Computed values

## Al(iPr-amd)Cl2 adsorbed on Al/Cu-terminated η2-CuAl(001) (axes b < c < a), iPr-amd: N,N'-diisopropylacetamidinate
rev-vdW-DF2 results
remark: this method missed its lab check on binding energies
harmonic free energy of adsorption at 10 Pa (200 °C): -0.16 eV
harmonic free energy of adsorption at 10 Pa (300 °C): 0.16 eV
harmonic free energy of adsorption at 10 Pa (400 °C): 0.47 eV

## Ni(EtCp)2 adsorbed on Al-terminated NiAl(100)
rev-vdW-DF2 results
remark: this method missed its lab check on binding energies
harmonic free energy of adsorption at 10 Pa (200 °C): -0.78 eV
harmonic free energy of adsorption at 10 Pa (300 °C): -0.45 eV
harmonic free energy of adsorption at 10 Pa (400 °C): -0.13 eV